Calculated properties

Crystal	Functional	Remark	Harmonic specific heat at 100 K [J/g·K]	Harmonic specific heat at 150 K [J/g·K]	Harmonic specific heat at 200 K [J/g·K]	Harmonic specific heat at 250 K [J/g·K]	Harmonic specific heat at 300 K [J/g·K]	Harmonic specific heat at 400 K [J/g·K]
amorphous C36Si29H26N9 at 1.934 g/cm³	r2SCAN+rVV10	a learned potential made the glass	0.213	0.391	0.564	0.723	0.861	1.07
amorphous yttrium zinc silicon oxide (Y0.38Zn0.36Si0.26O1.45)	r2SCAN+rVV10	a learned potential made the glass	0.224	0.329	0.408	0.467	0.512	0.572